Formula; Space group; Functional; Formation energy per atom [eV/atom]; expt.
AlGa3O6; P-1; r2SCAN; -2.4; -
Bi3AsTe6; R3m; r2SCAN+rVV10; -0.2; -
Bi2AlLiRb2; Ibam; r2SCAN+rVV10; -0.5; -
Sr2YNbO6; Pn-3; r2SCAN; -3.4; -
cubic HfP2O7; Pa-3; r2SCAN; -2.9; -
Al2SrSi2O8; C2/c; r2SCAN; -3.3; -
In2MoSbO8; Cmmm; r2SCAN+U; -1.9; -
Li2O2; P-62m; r2SCAN; -1.5; Li2O2 (P63/mmc): formation enthalpy = -636 kJ/mol (298 K)
zircon-type CrCaO4; -; r2SCAN; -2.5; formation enthalpy = -1379 kJ/mol (298.15 K)
V3InO9; C2/c; r2SCAN; -2.4; -
Cs2CdBr4; Pnma; r2SCAN+rVV10; -1.6; -
Ti5S4; I4/m; r2SCAN; -1.4; -
Zr2Y2N3; C2/m; r2SCAN; -1.7; -
rock-salt EuTe; Fm-3m; r2SCAN+rVV10; -2.0; formation enthalpy = -389.9 kJ/mol, or -2.021 eV/atom (rock-salt, 298 K)
Gd2OS2; P21/c; r2SCAN; -2.9; -
pyrite-type PtP2; Pa-3; r2SCAN; -0.8; -
CeRbS2; R-3m; r2SCAN+rVV10; -2.1; -
RuSrO3; R-3c; r2SCAN; -2.0; -
tetragonal MoFeSr2O6; I4/m; r2SCAN+U; -2.5; -
CdCeAsO; P4/nmm; r2SCAN; -2.0; -
BaAsF7; P-1; r2SCAN; -3.0; -
MoNa3O3N; Pmn21; r2SCAN; -1.7; -
MgTe; P42/mnm; r2SCAN+rVV10; -1.0; MgTe (wurtzite, P63mc): formation enthalpy = -209.2 kJ/mol (298 K)
NiSnP2O8; P21/m; r2SCAN+U; -2.2; -
PbC4NH5S2; P-1; r2SCAN+rVV10; -0.1; -
α-Pb3V2O8; C2; r2SCAN; -2.1; Pb3V2O8 (P21/c): formation enthalpy = -2374 kJ/mol (298 K)
FeLi2Br4; Cmmm; r2SCAN+U; -1.4; -
Sr6InCr(BO3)6; R-3; r2SCAN+U; -3.0; -
Sm2TiO5; Pnma; r2SCAN; -3.7; -
Pr4O4(PO4)Cl; Pmn21; r2SCAN; -3.4; -
PbAlO2H2F3; P-1; r2SCAN+rVV10; -2.5; -
CdMgTeSe; R3m; r2SCAN+rVV10; -0.9; -